Computed values

compound & space group & functional & result \\
\hline
Cs$_{2}$N$_{2}$Br & C2/m, No. 12 & r2SCAN+rVV10 & mean Bader charge on cesium atoms 0.81 e; mean Bader charge on nitrogen atoms -0.39 e; mean Bader charge on bromine atoms -0.84 e \\
SrScBi2 & R-3m & r2SCAN+rVV10 & mean Bader charge on strontium atoms 1.37 e; mean Bader charge on scandium atoms 1.53 e; mean Bader charge on bismuth atoms -1.45 e \\
Mg5Au2 & C2/c & r2SCAN & mean Bader charge on magnesium atoms 1.45 e; mean Bader charge on gold atoms -3.62 e \\
CaZr$_{2}$Zn$_{6}$ & P6/mmm, No. 191 & r2SCAN & mean Bader charge on calcium atoms 1.31 e; mean Bader charge on zirconium atoms 1.35 e; mean Bader charge on zinc atoms -0.67 e \\